{"compound": "InAl4As4Sb", "space_group": "R3m", "system": "neutral In interstitial, 40-atom cell, from the pure elements", "method": "HSE06", "remark": "doubtful: it includes the strain energy of another functional's geometry", "formation energy [eV]": 3.55}
{"compound": "La6NO5", "space_group": "C2/m", "system": "neutral O vacancy (site 2 of 3), 36-atom cell, from the pure elements", "method": "HSE06", "remark": "doubtful: it includes the strain energy of another functional's geometry", "formation energy [eV]": 6.36}
{"compound": "CuAl5", "space_group": "P-3m1", "system": "neutral Al vacancy (site 2 of 3), 24-atom cell, Cu-rich", "method": "r2SCAN", "formation energy [eV]": 0.57}
{"compound": "Ti2B3", "space_group": "Cmcm", "system": "neutral B vacancy (site 1 of 3), 50-atom cell, B-rich", "method": "PBEsol", "formation energy [eV]": 3.71}
{"compound": "Y6As2PTe3", "space_group": "P-1", "system": "neutral P-on-As antisite, 36-atom cell, from the pure elements", "method": "PBEsol", "formation energy [eV]": -0.27}
{"compound": "TiNb2Hf4C7", "space_group": "Imm2, #44", "system": "neutral V_C (site 6 of 7), 28-atom cell, μ_i = μ_i(pure element)", "method": "SevenNet-0 (machine-learned potential)", "formation energy [eV]": 0.95}
{"compound": "ordered Hg0.25Zn0.75S", "space_group": "R3m, #160", "system": "neutral V_S (site 4 of 8), 48-atom cell, μ_i = μ_i(pure element)", "method": "HSE06", "formation energy [eV]": 4.05}
{"compound": "IrFe7", "space_group": "I4/mmm, #139", "system": "neutral V_Ir, in the iridium-rich limit, using a cell of 32 atoms", "method": "vdW-DF-cx", "remark": "doubtful: it includes the strain energy of another functional's geometry", "formation energy [eV]": 3.28}
{"compound": "Pt4Ca3Si2", "space_group": "C2/m, #12", "system": "neutral V_Pt (9-fold site), 27-atom cell, μ_i = μ_i(pure element)", "method": "LDA", "remark": "doubtful: it includes the strain energy of another functional's geometry", "formation energy [eV]": 1.81}
{"compound": "ZnIr3Y2", "space_group": "R-3m, #166", "system": "neutral O_i, 24-atom cell, μ_i = μ_i(pure element)", "method": "r2SCAN", "formation energy [eV]": -1.91}
{"compound": "PtRh3Sr2", "space_group": "R-3m, #166", "system": "neutral V_Rh, 24-atom cell, μ_i = μ_i(pure element)", "method": "r2SCAN", "formation energy [eV]": 1.18}
{"compound": "Al2In2N3P", "space_group": "Pm, #6", "system": "neutral V_P (next to 1 Al and 3 In), 32-atom cell, μ_i = μ_i(pure element)", "method": "r2SCAN+SOC", "remark": "doubtful: it includes the strain energy of another functional's geometry", "formation energy [eV]": 0.23}
{"compound": "MgYSn2", "space_group": "I-42m", "system": "neutral Mg-on-Y antisite (12-fold site), 32-atom cell, from the pure elements", "method": "PET-MAD-S 1.6 (machine-learned potential)", "formation energy [eV]": 2.20}
{"compound": "NbTa4Ti3C4", "space_group": "P3m1, #156", "system": "neutral V_Nb, 48-atom cell, μ_i = μ_i(pure element)", "method": "r2SCAN", "formation energy [eV]": 4.93}
{"compound": "Sn2CdTe3", "space_group": "I4/mmm, #139", "system": "neutral V_Sn, 30-atom cell, μ_i = μ_i(pure element)", "method": "HSE06", "remark": "doubtful: it includes the strain energy of another functional's geometry", "formation energy [eV]": 0.43}
{"compound": "AlInSe3", "space_group": "Cmc2_1, #36", "system": "neutral Se_Al, 30-atom cell, μ_i = μ_i(pure element)", "method": "HSE06+D3(BJ)", "remark": "doubtful: it includes the strain energy of another functional's geometry", "formation energy [eV]": 3.73}